Computed values

| compound | space group | case | theory | remark | result |
|---|---|---|---|---|---|
| GaAs | F-43m | Sc on Ga's site at the antiphase boundary on (110), after sliding sideways from the ideal structure, charge 0, relative to its site in the bulk | HSE06 on r2SCAN geometries (VASP) | not checked against measurements; the reference site may not be converged | site energy at 0.9 Å from the fault center with 1 Ga and 3 As neighbors 0.769 eV; relative energy of the site adjacent to 4 arsenic atoms at a distance of 3.0 Å from the middle of the fault -0.100 eV |
| silicon carbide (SiC) | P63mc, No. 186 | Ge substituting for C at the (0001) single Shockley-type stacking fault, (3,1) in Zhdanov notation,, 4H polytype, Zhdanov numbers counted towards the Si face, charge 0, relative to its cubic site in the bulk | r2SCAN (VASP) | not checked against measurements | E_site at d = 0.9 Å from the fault center (cation-face side, cubic layer) 0.009 eV; site energy at 1.6 Å from the fault center toward the anion face (cubic stacking) 0.020 eV; E_seg (hexagonal stacking, 3.5 Å from the fault midplane toward the cation face) -0.006 eV; relative energy of the site in a hexagonally stacked layer 4.1 Å from the fault centre towards the anion-terminated face 0.005 eV; relative energy of the site in a hexagonally stacked layer 14.2 Å from the fault centre towards the anion-terminated face 0.010 eV |